Calculated properties

With PBEsol on r2SCAN geometries, we obtain for an extra Ta atom in organosilicate glass (SiCOH) whose bridges are one-quarter CH2 (ensemble mean over amorphous models, lowest-energy site in each) (remark: not checked against measurements; the glass is a bond-switching model) a transition level above valence band (+3/+2) of 0.34 eV, a transition level above valence band (+2/+1) of 0.38 eV and a transition level above valence band (+1/0) of 2.70 eV.
With G₀W₀@r2SCAN + r2SCAN relaxation energies, we obtain for interstitial nitrogen in HfSiO4 (space group I41/amd, #141) (remark: a lower state may be missing; an unsure finite-size correction; the carriers may be the host's own; a charge may not be stable; the host's gap may be too narrow; not converged with the cell's size; not checked against measurements) a transition level above valence band (+4/+3) of 0.14 eV.
Calculations on a substitutional cerium impurity at the tungsten site in WO3 (space group P21/c, #14) with r2SCAN with HSE06 band edges (remark: less sure for a partly filled d or f shell; the host's gap is unsure; not checked against measurements) yield a transition level above valence band (+2/0) of 1.13 eV, a transition level below conduction band (+2/0) of 1.98 eV, a transition level above valence band (0/-2) of 1.41 eV and a transition level below conduction band (0/-2) of 1.69 eV.
Calculations on a substitutional carbon impurity at the selenium site in alpha-As2Se3 (4e position, CN = 2 (As), average neighbour distance 2.41 Å) with DFT-HSE06 (remark: a lower state may be missing; a charge may not be stable) yield a transition level above valence band (+2/0) of 0.23 eV and a transition level below conduction band (+2/0) of 1.81 eV.
Calculations on Mo on Al's site in InAl3P4 (space group P-43m) (an ordered alloy) with DFT-HSE06 (remark: less sure for a partly filled d or f shell; the host's gap may be too narrow) yield a transition level above valence band (+1/0) of 1.20 eV, a transition level below conduction band (+1/0) of 1.20 eV, a transition level above valence band (0/-1) of 1.95 eV and a transition level below conduction band (0/-1) of 0.45 eV.
Calculations on the complex formed by an oxygen-site vacancy and a substitutional germanium impurity at the silicon site in α-quartz SiO2 (space group P3221, #154) (μ_tot(q = +1) = 1 μB, μ_tot(q = 0) = 0 μB, q = 0 in a metastable atomic configuration) with DD-r2SCAN (remark: one charge is never the lowest (negative U)) yield a transition level above valence band (+1/0) of 5.33 eV and a transition level below conduction band (+1/0) of 5.25 eV.
With DFT-r2SCAN, we obtain for the complex formed by a substitutional carbon impurity at the nitrogen site and a substitutional boron impurity at the silicon site in β-Si3N4 (N site with 3 Si ligands, mean bond length 1.74 Å, net spin moment 1 μB when the charge is -1 and 0 μB when it is -2, metastable geometry at charge -1) (remark: the pair isn't bound at some charges; this method missed its lab check) a transition level above valence band (-1/-2) of 2.51 eV and a transition level below conduction band (-1/-2) of 2.48 eV.
With DFT-HSE06, we obtain for Be on Si's site next to Sc on Si's site in 4H-SiC (space group P63mc) (in its lowest form at each charge) (remark: its two charges lie on unlike sites or axes; not checked against measurements) a transition level above valence band (-1/-2) of 1.27 eV, a pressure coefficient of the transition level's height above the valence band (-1/-2) of 27 meV/GPa and a pressure coefficient of the transition level's depth below the conduction band (-1/-2) of -24 meV/GPa.
Calculations on a substitutional beryllium impurity at the aluminum site in alpha-Al2O3 (space group R-3c, #167) (spin-polarized, total moment 1 μB at charge state 0 and 0 μB at charge state -1) with DD-r2SCAN yield a transition level above valence band (0/-1) of 2.26 eV and a transition level below conduction band (0/-1) of 7.88 eV.
With r2SCAN with HSE06 band edges, we obtain for a substitutional boron impurity at the oxygen site in B-Nb2O5 (8f Wyckoff site, 2 Nb neighbours, mean distance 1.94 Å) (remark: a lower state may be missing; an unsure finite-size correction; the host's gap is unsure; the carriers probably lie mostly on the host's atoms) a transition level above valence band (+5/+4) of 3.24 eV and a transition level below conduction band (+5/+4) of 0.82 eV.
With DD-RSH-CAM, we obtain for interstitial Li in YAG (Y3Al5O12) (space group Ia-3d) (remark: a lower state may be missing; the host's gap may be too wide; this method missed its lab check) a transition level above valence band (+1/0) of 7.32 eV and a transition level below conduction band (+1/0) of 0.76 eV.
Calculations on Cd on Ga's site next to Zn on Ga's site in zinc-blende GaP (space group F-43m) (in its lowest form at each charge) with DFT-r2SCAN (remark: the pair may not be bound; not checked against measurements) yield a transition level above valence band (-1/-2) of 0.39 eV, a pressure coefficient of the transition level's height above the valence band (-1/-2) of 4 meV/GPa and a pressure coefficient of the transition level's depth below the conduction band (-1/-2) of -23 meV/GPa.
With DFT-HSE06, we obtain for F on O's site next to Ti on Hf's site in HfZrO4 (space group Pc) (an ordered alloy, in its lowest form at each charge) (remark: its two charges lie on unlike sites or axes; not checked against measurements) a transition level above valence band (+1/0) of 3.37 eV, a pressure coefficient of the transition level's height above the valence band (+1/0) of 16 meV/GPa and a pressure coefficient of the transition level's depth below the conduction band (+1/0) of -5 meV/GPa.
Calculations on the complex formed by a selenium substitutional and a selenium substitutional in c-Si (most favourable atomic arrangement for each defect charge) with DFT-r2SCAN yield a transition level above valence band (+2/+1) of 0.40 eV, a pressure coefficient of the transition level's height above the valence band (+2/+1) of -9 meV/GPa and a pressure coefficient of the transition level's depth below the conduction band (+2/+1) of -9 meV/GPa.
With DD-RSH-CAM, we obtain for interstitial gold in 2H-MoSe2 (space group P63/mmc, #194) (remark: a lower state may be missing; spin-orbit coupling matters here, and is left out; less sure for a partly filled d or f shell; a charge may not be stable; this method missed its lab check) a transition level above valence band (+1/0) of 1.04 eV, a transition level below conduction band (+1/0) of 0.35 eV, a transition level above valence band (0/-1) of 1.14 eV and a transition level below conduction band (0/-1) of 0.24 eV.
Calculations on the complex formed by interstitial hydrogen and an indium-site vacancy in ZnGaInO4 (space group P2/m, #10) (cation-ordered model, 6-fold O-coordinated In site, mean neighbour distance 2.19 Å, spin moment 1 μB at charge +1 and 0 μB at charge 0) with HISS (remark: one charge is never the lowest (negative U); this method missed its lab check) yield a transition level above valence band (+1/0) of 1.99 eV and a transition level below conduction band (+1/0) of 2.05 eV.
With DFT-r2SCAN, we obtain for the complex formed by a carbon self-interstitial and a silicon substitutional in cubic diamond (C) (most favourable atomic arrangement for each defect charge) a transition level above valence band (0/-2) of 3.33 eV, a pressure coefficient of the transition level's height above the valence band (0/-2) of 0 meV/GPa and a pressure coefficient of the transition level's depth below the conduction band (0/-2) of 5 meV/GPa.
Calculations on a substitutional erbium impurity at the carbon site in Si2CN4 (space group Aea2, #41) with G₀W₀@r2SCAN + r2SCAN relaxation energies (remark: a charge may not be stable; the host's gap may be too narrow; not converged with the cell's size; not checked against measurements; 4f levels left out) yield a transition level above valence band (+2/+1) of 2.31 eV and a transition level above valence band (+1/0) of 2.56 eV.
With G₀W₀@r2SCAN + r2SCAN+rVV10 relaxation energies, we obtain for a substitutional niobium impurity at the antimony site in BiSbTe3 (space group P2/m, #10) (ordered phase of the alloy) (remark: an unsure finite-size correction; spin-orbit coupling matters here, and is left out; less sure for a partly filled d or f shell; a charge may not be stable; not converged with the cell's size; not checked against measurements) a transition level above valence band (+2/+1) of 0.32 eV.
With DD-r2SCAN, we obtain for the complex formed by a substitutional scandium impurity at the zirconium site and a substitutional chlorine impurity at the oxygen site in baddeleyite (ZrO2) (most favourable atomic arrangement for each defect charge) (remark: its two charges lie on unlike sites or axes; not checked against measurements) a transition level above valence band (+2/0) of 1.18 eV, a pressure coefficient of the transition level's height above the valence band (+2/0) of -5 meV/GPa and a pressure coefficient of the transition level's depth below the conduction band (+2/0) of 7 meV/GPa.
Calculations on an extra Co atom in amorphous Ta2O5 (mean over cells' lowest sites) with PBEsol on r2SCAN geometries (remark: not checked against measurements; a learned potential made the glass; charge or spin leaves the guest in some cells; an electronic state is unsure; this method may prefer other sites) yield a transition level above valence band (+1/0) of 2.82 eV.
Calculations on an extra Ag atom in organosilicate glass (SiCOH) whose bridges are one-quarter CH2 (ensemble mean over amorphous models, lowest-energy site in each) with DD-PBE0 on r2SCAN geometries (remark: not checked against measurements; the glass is a bond-switching model) yield a transition level above valence band (+1/0) of 5.15 eV and a transition level above valence band (0/-1) of 5.67 eV.
With HSE06 + a hydrogenic model with r2SCAN's band mass, we obtain for a substitutional bismuth impurity at the lead site in galena (PbS) (remark: spin-orbit coupling matters here, and is left out; this method missed its lab check) a transition level above valence band (+1/0) of 0.80 eV and a transition level below conduction band (+1/0) of 0.00 eV.
Calculations on Pt on In's site in InAl7N8 (space group Cm) (an ordered alloy) with G₀W₀@r2SCAN + r2SCAN relaxation energies (remark: spin-orbit coupling matters here, and is left out; less sure for a partly filled d or f shell; a charge may not be stable; an unsure finite-size correction; the host's gap may be too narrow; not converged with the cell's size; not checked against measurements) yield a transition level above valence band (+3/+2) of 0.15 eV.